Computed values

rhombohedral YCo12B6 [R-3m], (10-11) surface, terminated by 2 Co, with Co beneath | r2SCAN | work function 4.2 eV
hexagonal YMgAg [P-62m], (11-21) surface, MgAg-terminated, with Y beneath | r2SCAN | work function 3.7 eV
Zn2GeSiP4 [I-4], (101) surface, ending in P over Zn | r2SCAN | work function 5.5 eV
SrPd3Al2 [P6/mmm], (10-11) surface, ending in half a plane of Al over SrPd2 | r2SCAN | work function 3.5 eV
ZrB12 [Fm-3m], (100) surface, ending in 4 B over 4 B | r2SCAN | work function 4.9 eV
B2 ThTe, (111) surface, terminated by half a plane of Th, with Te beneath | r2SCAN+rVV10 | work function 2.6 eV
CuPt-ordered InSb0.5As0.5 [R3m], (0001) surface, In-terminated, with As beneath | r2SCAN+rVV10 | work function 3.3 eV
tetragonal EuPtAs [I41md], (001) surface, terminated by half a plane of Pt, with As beneath | r2SCAN | work function 5.0 eV
hexagonal Ti2GeN [P63/mmc], (0001) surface, Ge-terminated, with Ti beneath | r2SCAN | work function 5.5 eV
orthorhombic Sr2Pd2Al [Fdd2], (111) surface, SrPd-terminated, with Sr beneath | r2SCAN | work function 2.6 eV
A15 V3Sb [Pm-3n], (110) surface, ending in Sb over V | r2SCAN | work function 4.6 eV
rhombohedral Ti8C5 [R-3m], (10-11) surface, terminated by 4 Ti, with 3 C beneath | r2SCAN | work function 4.6 eV